DFT results

orthorhombic PdPtCd4Zn2 intermetallic in Pmm2, no. 25, neutral cadmium vacancy (V_Cd) (site 1 of 4), simulation box of 32 atoms by GGA-PBE → mean outward displacement of first-shell atoms from the defect site -0.103 angstrom, maximum change in position of a host atom 0.279 angstrom
trigonal Cd3ZnSe2Te2 in P3m1, no. 156, neutral tellurium on the selenium site (Te_Se) (next to 3 Cd and 1 Zn), simulation box of 32 atoms by r²SCAN → mean outward displacement of first-shell atoms from the defect site 0.124 angstrom, maximum change in position of a host atom 0.130 angstrom
fluorite-type PtAl2 in Fm-3m, neutral Pt vacancy, 24-atom cell by r²SCAN → mean outward displacement of first-shell atoms from the defect site 0.056 angstrom, maximum change in position of a host atom 0.056 angstrom
LaYO3 in P3m1, neutral La-on-Y antisite, 30-atom cell by LDA → mean outward displacement of first-shell atoms from the defect site 0.075 angstrom, maximum change in position of a host atom 0.087 angstrom
cubic GeC7 in P-43m, no. 215, neutral carbon vacancy (V_C) (next to 3 C and 1 Ge), simulation box of 32 atoms by LDA → mean outward displacement of first-shell atoms from the defect site -0.085 angstrom, maximum change in position of a host atom 0.794 angstrom
HfSnS2Se2 in P2/m, neutral S vacancy, under +0.5% of biaxial strain in the (100) plane, 24-atom cell by PBE+D3(BJ) → mean outward displacement of first-shell atoms from the defect site 0.361 angstrom, maximum change in position of a host atom 0.418 angstrom
tetragonal bismuth indium hydride BiInH6 in P4/mmm, no. 123, neutral hydrogen vacancy (V_H) (next to 2 In), simulation box of 32 atoms by GGA-PBEsol → mean outward displacement of first-shell atoms from the defect site 0.236 angstrom, maximum change in position of a host atom 0.236 angstrom
TiO2(B) in C2/m, neutral Ti vacancy (6-fold site), 36-atom cell by GGA-PBE → mean outward displacement of first-shell atoms from the defect site 0.168 angstrom, maximum change in position of a host atom 0.383 angstrom
orthorhombic TiVGe2Si2 in F222, no. 22, neutral vanadium vacancy (Vac_V), simulation box of 36 atoms by r²SCAN → mean outward displacement of first-shell atoms from the defect site -0.036 angstrom, maximum change in position of a host atom 0.134 angstrom
trigonal Mo4SSe7 in P3m1, no. 156, neutral molybdenum vacancy (V_Mo) (site 1 of 4), simulation box of 36 atoms by PBE+D3(BJ) → mean outward displacement of first-shell atoms from the defect site -0.039 angstrom, maximum change in position of a host atom 0.044 angstrom
EuY2Se4 in I-42d, neutral Se vacancy, 28-atom cell by GGA-PBE → mean outward displacement of first-shell atoms from the defect site -0.019 angstrom, maximum change in position of a host atom 0.230 angstrom
ZnTe in F-43m, neutral Te vacancy, 32-atom cell by GGA-PBE → mean outward displacement of first-shell atoms from the defect site -0.084 angstrom, maximum change in position of a host atom 0.928 angstrom
rhombohedral sodium lithium tantalum oxide NaLiTa2O6 in R3, no. 146, neutral lithium on the sodium site (Li_Na), simulation box of 40 atoms by GGA-PBEsol → mean outward displacement of first-shell atoms from the defect site -0.075 angstrom, maximum change in position of a host atom 0.133 angstrom
monoclinic GeSi2N4 in Pm, no. 6, neutral nitrogen vacancy (V_N) (site 4 of 8), simulation box of 28 atoms by GGA-PBE → mean outward displacement of first-shell atoms from the defect site -0.065 angstrom, maximum change in position of a host atom 0.220 angstrom
trigonal W2SSe3 in P-3m1, no. 164, neutral selenium vacancy (V_Se) (site 1 of 3), simulation box of 36 atoms by PBE+D3(BJ) → mean outward displacement of first-shell atoms from the defect site -0.079 angstrom, maximum change in position of a host atom 0.089 angstrom
monoclinic AgAl6 intermetallic in C2/m, no. 12, neutral silver vacancy (V_Ag), simulation box of 28 atoms by GGA-PBEsol → mean outward displacement of first-shell atoms from the defect site -0.056 angstrom, maximum change in position of a host atom 0.080 angstrom
monoclinic GaAlO3, neutral aluminum on the gallium site (Al_Ga), simulation box of 30 atoms by GGA-PBEsol → mean outward displacement of first-shell atoms from the defect site -0.055 angstrom, maximum change in position of a host atom 0.074 angstrom
orthorhombic cobalt nickel silicide CoNi3Si8 in Cmmm, no. 65, neutral silicon on the nickel site (Si_Ni) (site 1 of 2), simulation box of 24 atoms by GGA-PBE → mean outward displacement of first-shell atoms from the defect site 0.081 angstrom, maximum change in position of a host atom 0.087 angstrom
GaAlPAs in R3m, neutral As-on-Al antisite, 28-atom cell by r²SCAN → mean outward displacement of first-shell atoms from the defect site 0.144 angstrom, maximum change in position of a host atom 0.190 angstrom
rhombohedral LaGaO3, neutral gallium on the lanthanum site (Ga_La), simulation box of 30 atoms by GGA-PBEsol → mean outward displacement of first-shell atoms from the defect site -0.443 angstrom, maximum change in position of a host atom 0.558 angstrom
orthorhombic Cs4PCl in Pmc21, no. 26, neutral chlorine on the phosphorus site (Cl_P), simulation box of 24 atoms by GGA-PBE → mean outward displacement of first-shell atoms from the defect site 0.107 angstrom, maximum change in position of a host atom 0.801 angstrom
rutile SnO2 in P42/mnm, no. 136, neutral oxygen vacancy (V_O), simulation box of 24 atoms by GGA-PBE → mean outward displacement of first-shell atoms from the defect site -0.044 angstrom, maximum change in position of a host atom 0.074 angstrom
Rb2PtI6 in Fm-3m, neutral I-on-Pt antisite, 36-atom cell by GGA-PBEsol → mean outward displacement of first-shell atoms from the defect site 0.313 angstrom, maximum change in position of a host atom 0.313 angstrom
orthorhombic indium antimonide InSb in Cmcm, no. 63, neutral antimony on the indium site (Sb_In) (site 1 of 2), simulation box of 24 atoms by GGA-PBE → mean outward displacement of first-shell atoms from the defect site 0.021 angstrom, maximum change in position of a host atom 0.370 angstrom